{"formula": "Pd3Zn", "sg": "Pm-3m", "xc": "r2SCAN meta-GGA", "remark": "without LO-TO splitting", "top optical phonon [cm⁻¹]": 221}
{"formula": "stannite Cu₂CdSiTe₄", "case": "+3% biaxial strain in the (110) plane", "xc": "SevenNet-l3i5+D3(BJ) (machine-learned potential)", "energy relative to the unstrained cell [meV/atom]": 13.16, "mean in-plane stress, positive in tension [GPa]": 2.507}
{"formula": "Zn₂SiO₄", "sg": "Imma, #74", "xc": "HSE06 hybrid DFT", "calculated smallest direct gap [eV]": 4.199, "experimental value": "Zn2SiO4 (willemite, R-3): band gap 5.4 eV"}
{"formula": "Zn₂SnSiAs₄", "sg": "I4̄2m, #121", "case": "at 1.5 GPa", "xc": "r2SCAN meta-GGA", "remark": "without LO-TO splitting", "top optical phonon [cm⁻¹]": 418}
{"formula": "Sr2Au", "sg": "Fm-3m", "xc": "DFT-LDA", "volume [Å³ per atom]": 34.1}
{"formula": "Hf-In-Zn compound HfIn₂Zn", "sg": "I4̄m2, #119", "xc": "HSE06 hybrid DFT", "lowest optical phonon at the zone centre (negative if imaginary) [cm⁻¹]": 53.94}
{"formula": "TiSn₃S₈ (titanium tin sulfide)", "sg": "R3̄m, #166", "xc": "DFT (PBEsol)", "remark": "without LO-TO splitting", "top optical phonon [cm⁻¹]": 329}
{"formula": "Fr₃At₂IBr₃Cl₃", "sg": "Cm, #8", "xc": "DFT (PBEsol)", "shear modulus (Hill average) [GPa]": 5.54, "Young's modulus (Hill average) [GPa]": 14.25, "highest zone-centre vibration of the computed cell [cm⁻¹]": 238.9, "energy of mixing from FrIBrCl and FrAtBrCl in the R3m structure [meV/atom]": 0.021, "Poisson's ratio (Hill average)": 0.286, "longitudinal speed of sound in a polycrystal [km/s]": 1.809}
{"formula": "Au-Pd-In compound AuPd₂In₃", "sg": "P4/mmm, #123", "xc": "rVV10", "density of states within about 0.2 eV of the Fermi level [states/eV per atom]": 0.313}
{"formula": "In₂Ga₅N₄As₃", "sg": "Cm, #8", "xc": "optB86b-vdW", "density of states within about 0.4 eV of the Fermi level [states/eV per atom]": 0.079}
{"formula": "Ca₃GaO (calcium gallium oxide)", "sg": "Pm3̄m, #221", "case": "+0.8% biaxial strain in the (001) plane", "xc": "r2SCAN meta-GGA", "remark": "doubtful", "lowest optical phonon at the zone centre (negative if imaginary) [cm⁻¹]": 104.0}
{"formula": "CsRb₃TeHI", "sg": "Imm2, #44", "case": "+1.5% shear strain between [100] and [010]", "xc": "r2SCAN meta-GGA", "mean distance to the nearest neighbour [Å]": 3.208, "shortest distance from Te to its first shell of neighbours [Å]": 3.608, "longest distance from Te to its first shell of neighbours [Å]": 4.017}
{"formula": "Ba₂CaPbS₄ (barium calcium lead sulfide)", "sg": "P2/m, #10", "xc": "r2SCAN+rVV10", "energy of formation [eV per atom]": -2.04}
{"formula": "Na₂CaCl₄ (sodium calcium chloride)", "sg": "Cmmm, #65", "xc": "WC", "mean electron mass [electron masses]": 0.43}
{"formula": "CdZn₅Se₂Te₄", "sg": "P3m1, #156", "xc": "Stillinger-Weber (force field)", "volume [Å³ per atom]": 27.3}
{"formula": "Cs₂KCuF₆ (cesium potassium copper fluoride)", "sg": "Fm3̄m, #225", "xc": "r2SCAN meta-GGA", "largest spin moment on one atom [μB]": 1.227}
{"formula": "Sr₃SiO", "sg": "Imma, #74", "xc": "rMGGAC", "mean electron mass [electron masses]": 0.18}
{"formula": "Ta-Sn compound TaSn", "sg": "P2₁3, #198", "xc": "r2SCAN meta-GGA", "density [g/cm³]": 12.48, "mean distance to the nearest neighbour [Å]": 2.753, "lattice constant a [Å]": 5.423, "mean distance from the Sn site to its 13 nearest neighbours [Å]": 3.113}
{"formula": "W-Rh-Cu compound WRhCu₄", "sg": "F4̄3m, #216", "xc": "DFT-LDA", "density of states within about 0.2 eV of the Fermi level [states/eV per atom]": 0.614}
{"formula": "Ir-Cu compound IrCu₅", "sg": "R32, #155", "xc": "r2SCAN+SOC", "energy of formation [eV per atom]": 0.07}
{"formula": "Ta-Au compound TaAu", "sg": "P4/nmm, #129", "xc": "SCAN", "remark": "doubtful: it includes the strain energy of another functional's geometry", "energy of formation [eV per atom]": -0.18}
{"formula": "Hf-Rh-In compound Hf₄RhIn", "sg": "P4/mmm, #123", "xc": "PET-OMAD-S (machine-learned potential)", "lowest optical phonon at the zone centre (negative if imaginary) [cm⁻¹]": 56.97}
{"formula": "Ti2PtPdGa2", "sg": "P-6m2", "case": "at 16 GPa", "xc": "HSE06 hybrid DFT", "remark": "without LO-TO splitting", "top optical phonon [cm⁻¹]": 344}
{"formula": "Co-Ni-Cu compound CoNi₃Cu₈", "sg": "P3̄m1, #164", "xc": "EAM (force field)", "elastic constant C44 [GPa]": 52.71, "highest zone-centre vibration of the computed cell [cm⁻¹]": 293.8, "energy of mixing from NiCu2 and CoCu2 in the P-3m1 structure [meV/atom]": 0.160, "Poisson's ratio (Hill average)": 0.296, "longitudinal speed of sound in a polycrystal [km/s]": 4.920, "transverse speed of sound in a polycrystal [km/s]": 2.647}
{"formula": "MgPdCuSi (magnesium palladium copper silicide)", "sg": "F4̄3m, #216", "xc": "HSE06 hybrid DFT", "remark": "doubtful: it includes the strain energy of another functional's geometry", "energy of formation [eV per atom]": -0.43}
{"formula": "Rb₄Au₂HCl", "sg": "P2/m, #10", "xc": "HSE06 hybrid DFT", "calculated band gap [eV]": 3.12}
{"formula": "La-Mg-Ga compound La₃Mg₂Ga", "sg": "P3̄m1, #164", "case": "on the lattice of La3In2Ga", "xc": "mBEEF", "density of states within about 0.2 eV of the Fermi level [states/eV per atom]": 0.955}
{"formula": "ScZrSi₂P₂", "sg": "P4mm, #99", "case": "on the lattice of ScZrSi2As2", "xc": "optB86b-vdW", "remark": "doubtful", "density of states within about 0.2 eV of the Fermi level [states/eV per atom]": 0.518}
{"formula": "Ca₂In₃GaTe₈ (calcium indium gallium telluride)", "sg": "Pm, #6", "xc": "DFT (PBEsol)", "remark": "without LO-TO splitting", "top optical phonon [cm⁻¹]": 212}
{"formula": "MgSiO₃ ilmenite", "case": "-1.5% uniaxial strain along [1-100]", "xc": "M06", "calculated band gap [eV]": 9.30, "experimental value": "unstrained MgSiO3 (enstatite, Pbca): band gap 8.8 eV (300 K, normal-incidence specular reflectance)"}
{"formula": "ZrNbSe₄ (zirconium niobium selenide)", "sg": "I4̄m2, #119", "case": "-1% uniaxial strain along [001]", "xc": "r2SCAN meta-GGA", "energy relative to the unstrained cell [meV/atom]": 0.418, "uniaxial stress, positive in tension [GPa]": -0.654}
{"formula": "LaPtP (lanthanum platinum phosphide)", "sg": "P6₃/mmc, #194", "case": "on the lattice of LaPtAs", "xc": "r2SCAN meta-GGA", "density of states within about 0.2 eV of the Fermi level [states/eV per atom]": 0.245, "Drude plasma energy (mean over directions) [eV]": 1.843, "Drude plasma energy (in the basal plane) [eV]": 2.110, "Drude plasma energy (along c) [eV]": 1.137, "resistivity times mean free path, ρλ (mean over directions) [10⁻¹⁶ Ω m²]": 62.01, "resistivity times mean free path, ρλ (in the basal plane) [10⁻¹⁶ Ω m²]": 49.34}